Computed values

| crystal | symmetry | system | theory | remark | result |
|---|---|---|---|---|---|
| electrically neutral 180° domain boundary in monolayer PbGeS2 (SnS type) whose upper half holds Ge and S and lower half Pb and S | - | initialized with the wall between two rows, supercell of 10 cells with two walls | DFT-LDA | not checked against measurements; the wall may be at a saddle, and functionals differ widely | domain wall energy (negative if stripe domains are favored) 40.78 meV/Å; maximum-slope wall width between rows 4.0 Å; peak polar displacement between the walls normalised to that of the uniformly polarised layer 1.02 |
| clean (100)-oriented TiN surface | - | surface N atom (bonded to 5 Ti, and to Co of the adsorbate; 0.1 Å below the adsorbate-free surface's top heavy atom) beside intact adsorbed CoCp(CO)2, areal coverage of 0.86 per square nanometer | PBEsol ΔSCF on r2SCAN+rVV10 geometries | its lab check passed, but had no case like this; partly dissociated, with a bond stretched by over 18% | N 1s relative binding energy (substrate line set to zero) 0.08 eV |
| HfSSe/ZrS2 van der Waals bilayer midway between AbC AbC and AbC BcA stacking, upper HfSSe layer with S facing ZrS2, Se facing vacuum and Hf in between | - | stacking order: bottom → top, anions: uppercase, in-plane lattices: strained to match | r2SCAN+rVV10 | not checked against measurements | total energy referenced to the AbC AbC stacking order 23.20 meV per unit cell; d_int (distance between the layers' facing atomic planes) 3.160 Å; out-of-plane potential difference (top minus bottom, in vacuum) -27.0 mV |
| amorphous indium gallium zinc oxide with an atomic ratio of In:Ga:Zn = 1:1:4 | - | Zn atom (bonded to 4 O; 3.05 Å from the defect) at an O vacancy with one H 3.8 Å away (charge -1; as H on metal; the missing O was bonded to 1 In, 1 Ga and 2 Zn; the metals nearest to the vacant site are Zn at 1.6 Å, In at 1.6 Å, Zn at 2.1 Å, Zn at 2.4 Å and Ga at 2.9 Å) | r2SCAN meta-GGA | not checked against measurements; a learned potential made the glass; it may ionize in a larger cell; metals trap two of the electrons, and in HSE06 such forms are almost never as stable as charge +1; without the cell's charged background, about 0.2 eV higher per unit of positive charge; with the core hole its sign may differ | initial-state contribution to the Zn 1s binding energy shift from the average over Zn atoms in the defect-free film 0.16 eV; Zn 1s binding energy shift in the initial-state approximation, relative to the same atom without the defect -0.15 eV |
| clean β-Ga2O3(010) surface | - | surface O atom (bonded to 3 Ga, and to Al of the adsorbate; 0.1 Å above the adsorbate-free surface's top heavy atom) beside reacted AlMe2(OiPr) (split into C4H10AlO (on Ga and O) and CH3 (on Ga)), areal coverage of 0.73 per square nanometer | r2SCAN on r2SCAN+rVV10 geometries | the surface is metastable, as it has a lower form; other products may be lower | Bader atomic charge q(O) in the electronic ground state -1.36 e; O Bader charge (core-hole state, incl. hole charge) -0.83 e |
| the reaction Ru(acac)2(CO)2* + H* → Ru(acac)(CO)2* + Hacac* on Al-terminated RuAl(100) precovered with 11.2 H per nm² | - | 1.61 nm² cell, Hacac: acetylacetone (enol), acac: acetylacetonate | optB88-vdW//rev-vdW-DF2 | the same calculation in rev-vdW-DF2 missed its lab check on clean surfaces' barriers; the barrier may be too low, as DFT didn't follow the whole path; DFT didn't follow the whole path | E_act vs. separately adsorbed reactants 2.36 eV |
| reaction Rh(hfac)(CO)2* + O* → Rh(CO)2* + CF3C(O)2CHC(CF3)O* on Rh(211) precovered with 5.6 O per nm² | - | 1.78 nm² cell, hfac: hexafluoroacetylacetonate | r2SCAN+rVV10//rev-vdW-DF2 | the same calculation in rev-vdW-DF2 missed its lab check on clean surfaces' barriers; the layer rearranges into a higher form than its reference, and a lower one may exist; the barrier may be too low, as DFT didn't follow the whole path; DFT didn't follow the whole path; the slab's lower magnetic state isn't used | E_act vs. separately adsorbed reactants 1.13 eV |
| O interstitial near the amorphous Al2O3/amorphous InGaZn4O7 interface | - | 0.7 Å into the amorphous Al2O3 from interface 1, bonded to 1 Al + 3 Zn at charge +1, bonded to 1 Al + 1 Ga + 1 Zn at charge -2 | r2SCAN meta-GGA | one site in one model; the glass itself may hold the carrier; the defect moves or rebonds away from this site; not converged with the cell's size; the same calculation in HSE06 missed its lab check | E(0/-2) − E_V, with E_V of amorphous InGaZn4O7 0.38 eV |
| Si | #227 | 90° Shockley partial dislocation with an Be interstitial, Burgers vector 1/6⟨112⟩, line along ⟨110⟩, glide plane (111), core structure: glide set, with the double-period reconstruction, one defect per 15.4 Å of line | HSE06 on r2SCAN geometries | the same calculation in r2SCAN missed its lab check | dislocation binding energy for a Fermi level 0.09 eV above the valence band maximum, positive if attractive 0.56 eV; dislocation binding energy for a Fermi level 0.97 eV above the valence band maximum, positive if attractive 0.98 eV |
| (0001) surface of β-Si3N4 bearing 6.0 NH2 and 6.0 NH per square nanometer | - | band of the symmetric N-H stretch of weakly hydrogen-bonded NH2 bonded to Hf and Si (one mode per cell) at the reacting site before the step N-Hf(NH2)(NMe2)2* + NH3 → N-Hf(NH2)2(NMe2)* + HNMe2 (earlier: Hf(NMe2)4 binds at N-H and loses NMe2 as HNMe2, then NH3 replaces the grafted group's NMe2 with NH2, releasing HNMe2), in-plane cell area of 1.5 nm² | DFT (PBEsol) | - | mean length of the bonds involved in the stretch 1.027 Å |
| ZrB2 | #191 | Si_{i} migration | optB86b-vdW on r2SCAN geometries | not checked against measurements; may not be converged with the cell's size; a lower path may be missing | transition-state solution energy of Si, highest saddle, vs. elemental bulk Si 11.50 eV |
| HfZrO4 | Pc | F on O's site next to La on Hf's site, polar orthorhombic phase, Hf and Zr in alternate (001) planes, charge -1, spin 1/2, on the O site with 1 Hf and 2 Zr at a mean 2.11 Å, about C1 symmetry | DD-PBE0 on HSE06 geometries | - | integrated spin density summed over all F sites 0.01 electrons; integrated spin density summed over all Hf sites 0.14 electrons; integrated spin density summed over all La sites 0.00 electrons; integrated spin density summed over all O sites 0.31 electrons; integrated spin density summed over all Zr sites 0.53 electrons |
| HfN | Fm-3m | free-standing 1.8 nm thick (100) film, 8 atomic layers, 300 K, current along [011] | PBEsol + non-self-consistent spin-orbit coupling on rescaled r2SCAN geometries | not checked against measurements | conductance per unit width in the ballistic limit (Fermi energy shifted by -0.2 eV) 22.3 G₀/nm; conductance per unit width in the ballistic limit (Fermi energy shifted by -0.1 eV) 22.3 G₀/nm; conductance per unit width in the ballistic limit (Fermi energy shifted by +0.1 eV) 22.4 G₀/nm; conductance per unit width in the ballistic limit (Fermi energy shifted by +0.2 eV) 22.9 G₀/nm |
| Ba-doped rock-salt MgO (4 Ba replacing Mg in 16 formula units) | - | monodomain at 0 K and constant strain, one unstressed quasi-random configuration, SG P1, pseudocubic lattice parameters a ≤ b ≤ c | DFT (PBEsol) | the same calculation in r2SCAN+rVV10 missed its lab check; the rock-salt cell is probably only metastable; the rock-salt cell is partly reconstructed; r2SCAN+rVV10 misses the rise in permittivity seen in real (Be,Mg)O films | static ε_r (E ∥ a) 15.3 |
| cleavage of the Si–N bond of the silicon nitride cluster model SiF3-NHSiH3 by H3PO4 in aqueous solution | - | plus 6 explicit H2O, etchant conc. 1 M, proceeding associatively | ωB97M-V/C-PCM//B3LYP-D4 | this method missed its lab check; ωB97M-V's Si-N barriers are far below those from measured etch rates | Gibbs free energy of activation ΔG‡ at 25 °C for the greatest climb from the reactants or any previously reached minimum 52.5 kJ mol⁻¹; base-10 logarithm of the per-bond Eyring rate in s⁻¹ at 25 °C and an etchant concentration of 1 mol L⁻¹ 3.6 |
| TiTaN2 | #141 | neutral N vacancy (V_{N}), μ_N taken from the elemental phase | PBEsol on rescaled r2SCAN geometries | not checked against measurements; the real crystal is probably full of vacancies, unlike this ideal one | defect formation enthalpy ΔH_f 2.63 eV |
| adsorbed V monomer on Ru(0001) with a complete H adlayer occupying the threefold fcc sites | - | - | rev-vdW-DF2 | the same calculation in r2SCAN+rVV10 missed its lab check on barriers | minimum activation energy for surface diffusion by hopping 0.784 eV |
| a Si dangling bond (backed by three Si) near the interface of Al2O3 on Si(001) | - | 0.5 Å into the Si from interface 2, the lower (001) face of Si against Al2O3, total charge 0, reaction: among the atoms of Si-Cl + H2O, a step that breaks Si-Cl, Al-O and O-H and forms Si-O, Al-Cl and O-H | HSE06 hybrid DFT | one path at one site in one model; the products have a lower arrangement; not checked against measurements | energy of reaction (final minus initial state) -0.48 eV |
| interstitial H near the interface of Si3N4 on the polar faces of Al0.25Ga0.75N | - | 2.0 Å into the amorphous Si3N4 from interface 2, the N face, (000-1), of Al0.25Ga0.75N against Si3N4, bonded to 1 N at charge +1, bonded to 1 N at charge -1, Fermi level at the VBM of Al0.25Ga0.75N, against H2 molecules | HSE06 hybrid DFT | one site in one model; the defect moves or rebonds away from this site; not checked against measurements | formation energy for a defect charge of +1 -3.57 eV |
| clean Ir(111) | - | Ti atom (in C6H18N3Ti; bonded to 3 N, and to 3 Ir of the surface) of the adsorbed product of the step Ti(NMe2)4 → Ti(NMe2)3* + NMe2*, areal coverage of 0.98 per square nanometer | PBEsol ΔSCF on r2SCAN+rVV10 geometries | its lab check passed, but had no case like this; its calibration, in a metal, may not carry over; the product may have lower forms; less sure for a transition metal in a compound | Ti 2p3/2 binding energy (referenced to the Fermi level, calibrated to one measured line) 454.70 eV |
| α-Al2O3 | - | Co in an interstitial position (Co_{i}), charge 0, spin 1/2, about C1 symmetry, nucleus: Co with 4 O at 1.91 to 2.24 Å and 1 Al at 2.07 Å, part of the defect and with the most spin | HSE06 hybrid DFT | this charge is never the stable one | N↑ − N↓ in the atom's Voronoi cell 1.116 electrons; integrated s spin density inside the atomic PAW sphere -0.018 electrons; p-orbital spin population in the atom's PAW sphere -0.009 electrons; d-orbital spin population in the atom's PAW sphere 1.129 electrons |
| the reaction CHCHCHCHCCHCH* → CHCHCCHCCHCH* + H* on Al/Cu-terminated η2-CuAl(001) (axes b < c < a) | - | - | RPBE//rev-vdW-DF2 | not checked against measurements | ΔE_r (each adsorbed species calculated separately) -0.04 eV |
| GaP | #216 | In_Ga at the Ga core of the perfect 60° dislocation, Burgers vector 1/2⟨110⟩, line along ⟨110⟩, glide plane (111), core structure: glide set, with a 5/7 ring and a single period, one defect per 15.4 Å of line | dielectric-dependent r2SCAN hybrid on r2SCAN geometries | the same calculation in r2SCAN missed its lab check in Si | segregation energy to the dislocation for charge state 0, sign chosen so that positive means attraction 0.42 eV |
| amorphous In-Zn oxide (In:Zn = 1:5) | - | O atom (neighbours Zn at 1.97 Å (which has 4 O), Zn at 1.98 Å (5 O), Zn at 2.07 Å (4 O), In at 2.16 Å (5 O); 2.86 Å from the defect) at an O vacancy (charge +2; the missing O was bonded to 2 In and 2 Zn; nearest metals In at 1.8 Å, Zn at 2.2 Å, Zn at 2.5 Å, In at 2.9 Å and Zn at 3.2 Å), 1 eV broadening, energy scale calibrated to ZnO's measured peak | r2SCAN with a full core hole | not checked against measurements; a learned potential made the glass | O K-edge σ_abs at peak 1 of 5 0.28 Mb; peak absorption cross section at the oxygen K edge (2nd peak out of 5) 0.79 Mb; O K-edge absorption cross section at the 3rd of 5 peaks 0.77 Mb; oxygen K-edge X-ray absorption cross section at peak 4 of 5 0.55 Mb; oxygen K-edge X-ray absorption cross section at peak 5 of 5 0.47 Mb |
| zinc-blende CdTe | F-43m | F on Te's site next to a vacancy of Cd, charge -1, Cs symmetry, local vibrational mode: the 2nd highest of 2 | RPBE at r2SCAN's lattice | - | ω_harm (64-site cell, 1 k-point) 197 cm^-1 |
| displacement of 2 H2O from [Hf(OH)2(H2O)6]²⁺(aq) by C6H5NO2(aq) to form [Hf(C6H4NO2)(OH)(H2O)5]²⁺(aq) | - | ligand, in any protonation state: picolinate | PBE0-D3(BJ)/SMD//B3LYP-D4 with no outer waters | not checked against measurements, and ωB97M-V/SMD's mean absolute error on binding constants is 9.3 log units | log K at 25 °C 7.5 |
| amorphous GaZnO_x (Ga/Zn = 1/1) | - | O atom (bonded to 4 Zn at 1.89 to 2.03 Å), pristine, quenched model 3 | LAK on r2SCAN geometries | such values missed their lab check; a learned potential made the glass | oxygen-17 quadrupolar coupling C_Q -1.29 MHz |
| monoclinic HfO2 | - | Ta-Mg pair (Ta_{Hf}–Mg_{Hf}), q = -1 | r2SCAN meta-GGA | such values missed their lab check, which had only other elements | initial-state ΔBE(Hf 4f) vs. defect-free crystal (single atom at r = 3.2 Å from defect center) -0.18 eV; initial-state ΔE_B(Hf 4f), defective minus perfect crystal, for a single atom 4.4 Å from the defect centre (lower signed value of 2 site types there) -0.38 eV; initial-state ΔE_B(Hf 4f) w.r.t. perfect crystal (one atom at r = 4.4 Å from defect center, higher-valued of 2 site types at this r) -0.27 eV; initial-state ΔBE(Hf 4f) vs. defect-free crystal (single atom at r = 5.1 Å from defect center) -0.32 eV |
| amorphous GaZnO_x (Ga/Zn = 2/1) | - | O atom (bonded to 2 Ga and 1 Zn; 3.32 Å from the defect) at interstitial H (charge +1; as a hydroxyl; nearest metals Ga at 2.5 Å, Zn at 2.6 Å, Ga at 3.2 Å, Zn at 3.3 Å and Ga at 3.3 Å) | LAK on r2SCAN geometries | such values missed their lab check; a learned potential made the glass; includes a lasting rearrangement of the glass | oxygen-17 quadrupolar coupling C_Q 3.85 MHz |
| initially adsorbate-free Al(110) slab with Br added at an areal density of 4.4 nm⁻² | - | recoil ejection of Br from the surface, PKA: outermost Br with 1 Br–Al bond to the surface, direction: outward normal, cell: 0.90 nm², temperature: 0 K | r2SCAN meta-GGA | - | Br–Al bond length to the surface before the recoil 2.31 Å; net atomic charge from Bader analysis of the Br atom about to be kicked -0.77 e; pre-recoil average Bader net charge of the aluminum atoms bonded to it 0.67 e |
| near-surface outward diffusion of atomic B in the Si-terminated ZrSi2(021) slab | - | axes c < a < b, 1.6 B atoms/nm², from its most stable site 2.58 to 5.16 Å deep to that up to 2.58 Å deep | RPBE on rescaled rev-vdW-DF2 geometries | not checked against measurements; metastable, as a structure with a displaced host atom lies lower; the saddle leads to a state with a displaced host atom | zero-point-exclusive overall barrier height 0.61 eV |
| amorphous InZnO_x (In/Zn = 2/1) | - | O atom (of those within 4 Å) whose 1s level changes most at an O vacancy (charge +2) | LAK with a full core hole on r2SCAN geometries | such values missed their lab check; a learned potential made the glass; some sites aren't minima in HSE06; some sites include a lasting rearrangement of the glass | 1σ of the O K-edge XANES centroid (N = 35 sites) 0.18 eV; center of gravity of the O K-edge absorption between 528 and 548 eV, averaged over the 4 sites with 2 In and 1 Zn nearest neighbors (1 eV broadening, calibrated against the experimental ZnO peak) 538.18 eV; center of gravity of the O K-edge absorption between 528 and 548 eV, averaged over the 3 sites with 2 In and 2 Zn nearest neighbors (1 eV broadening, calibrated against the experimental ZnO peak) 538.30 eV; site-averaged O K-edge XANES centroid for O coordinated by 3 In (4 sites, range 528–548 eV, broadening 1 eV, aligned to the experimental ZnO peak) 538.29 eV; center of gravity of the O K-edge absorption between 528 and 548 eV, averaged over the 9 sites with 3 In and 1 Zn nearest neighbors (1 eV broadening, calibrated against the experimental ZnO peak) 538.14 eV; site-averaged O K-edge XANES centroid for O coordinated by 4 In (12 sites, range 528–548 eV, broadening 1 eV, aligned to the experimental ZnO peak) 538.09 eV |